First-principles data

V2C (P-3m1); r²SCAN; average phonon frequency of the V atoms 283 cm^-1; average phonon frequency of the C atoms 650 cm^-1
Bi$_{6}$TeO$_{12}$ (R-3, #148); HSE; clamped-ion dielectric permittivity ε(∞) 5.12; n 2.26; birefringence Δn 0.118; sub-gap reflectivity R 0.150; α$_{el}$ 41.1 Å³ per formula unit
4H-AlN, holes; HSE06 + spin-orbit coupling; Seebeck coefficient (1e+18 cm⁻³ doping, 300 K) 579 μV K⁻¹; Seebeck coefficient (1e+19 cm⁻³ doping, 300 K) 383 μV K⁻¹; Seebeck coefficient (1e+20 cm⁻³ doping, 300 K) 203 μV K⁻¹; Seebeck coefficient (1e+21 cm⁻³ doping, 300 K) 107 μV K⁻¹
Rh2O3(III)-type In$_{2}$O$_{3}$, holes; r2SCAN + spin-orbit coupling (remark: The holes are so heavy that they may hop rather than move in bands, which the calculation assumes); Seebeck coefficient (1e+18 cm⁻³ doping, 600 K) 887 μV K⁻¹; Seebeck coefficient (1e+19 cm⁻³ doping, 600 K) 689 μV K⁻¹; Seebeck coefficient (1e+20 cm⁻³ doping, 600 K) 490 μV K⁻¹; Seebeck coefficient (1e+21 cm⁻³ doping, 600 K) 292 μV K⁻¹
stannite CdAg$_{2}$GeSe$_{4}$ (I-42m, #121), electrons in the conduction band; HSE06 + spin-orbit coupling; Seebeck coefficient (1e+18 cm⁻³ doping, 300 K) -210 μV K⁻¹; Seebeck coefficient (1e+19 cm⁻³ doping, 300 K) -72 μV K⁻¹; Seebeck coefficient (1e+20 cm⁻³ doping, 300 K) -22 μV K⁻¹
Al$_{2}$Ba$_{3}$As$_{4}$ (Pnma, #62), 600 K; r2SCAN+rVV10; a-axis lattice thermal conductivity 0.61 W/m-K; b-direction phonon thermal conductivity k$_{ph}$ 0.76 W/m-K; lattice thermal conductivity along [001] 0.68 W/m-K
CuSc5Te8 (F-43m), at 300 K; r2SCAN+rVV10; wavenumber below which vibrational modes carry 50% of the heat current 27 cm^-1; wavenumber below which vibrational modes carry 90% of the heat current 65 cm^-1
CrAsSe$_{4}$ (C2/m, #12); r2SCAN+rVV10; closest Cr–Se contact distance 2.50 angstrom; closest As–Se contact distance 2.55 angstrom
ThNF (R-3m, #166), 300 K; r²SCAN; wavenumber below which vibrational modes carry 50% of the heat current 59 cm^-1; wavenumber below which vibrational modes carry 90% of the heat current 162 cm^-1
VNb$_{2}$O$_{6}$ (P4$_{2}$/mnm, #136); r2SCAN+U; % change in a per 1% change in cell volume 0.37; percentage change in lattice constant c for a volume change of 1% 0.26
monoclinic VTe$_{2}$ (C2/m, #12); r2SCAN+rVV10; net spin moment 0.50 μB per atom
CoInTeO6 (P312); r2SCAN+U; ⟨ħω_LO⟩ 59 meV